Computed values

Within SevenNet-0 (machine-learned potential), a (10-10)-oriented La3Rh2PtSn3 surface (space group P-62m) (19.4-Å-thick slab) is found to have a surface energy of 0.80 J/m².

Within MS-PBEl, a (110)-oriented V8Ru surface (space group I4/mmm) (18.8-Å-thick slab) (remark: doubtful: it includes the strain energy of another functional's geometry) is found to have a surface energy of 2.92 J/m².

Within PET-MAD-S 1.6 (machine-learned potential), a (110)-oriented MgLaAgIn surface (space group F-43m) (7.7-Å-thick slab) is found to have a surface energy of 0.79 J/m².

a (110)-oriented ScCoPdAl surface (space group F-43m) (4.3-Å-thick slab) was studied in PBEsol, where its surface energy equals 1.48 J/m².

Within HSE06, a (110)-oriented MnFe2Ge surface (space group F-43m) (4.0-Å-thick slab) (remark: doubtful: it includes the strain energy of another functional's geometry) is found to have a surface energy of 1.11 J/m².

Within HSEsol, a (101)-oriented RhAuIn4 surface (space group P4/mmm) (7.4-Å-thick slab) (remark: doubtful: it includes the strain energy of another functional's geometry) is found to have a surface energy of 0.91 J/m².

Within optB88-vdW, the (11-20) surface of RbLiTeCl6 (space group P312) (6.6 Å film) (remark: doubtful: it includes the strain energy of another functional's geometry) is found to have a surface energy of 0.34 J/m².

Within SevenNet-0 (machine-learned potential), the (101) surface of Ti2MoGa2 (space group P4/mbm) (12.1 Å film) is found to have a surface energy of 1.86 J/m².

Within r2SCAN, a (100)-oriented Ag8Al surface (space group I4/mmm) (12.8-Å-thick slab) is found to have a surface energy of 1.06 J/m².

Within BEEF-vdW, the (100) surface of Mo3IrPt2 (space group P2/m) (9.7 Å film) (remark: doubtful: it includes the strain energy of another functional's geometry) is found to have a surface energy of 2.38 J/m².

Within HSE12, the (110) surface of LaCoPdP2 (space group P4/nmm) (4.1 Å film) (remark: doubtful: it includes the strain energy of another functional's geometry) is found to have a surface energy of 1.33 J/m².

Within PBEsol+U, a (100)-oriented FeAsO4 surface (space group Pmn2_1) (11.6-Å-thick slab) (remark: not the ground state; doubtful: it includes the strain energy of another functional's geometry) is found to have a surface energy of 0.75 J/m².